Calculated properties

Within r²SCAN+rVV10, a single Hf adatom on bare TiN(100) (remark: the program warned about an electronic state) is found to have a distance to the nearest N atom (at its lowest site) of 1.99 Å, a height above the clean surface's outermost atom (at its lowest site) of 1.97 Å, a Bader charge (at its lowest site) of 0.40 e and a magnitude of its Hirshfeld spin moment (at its lowest site) of 0.76 μB.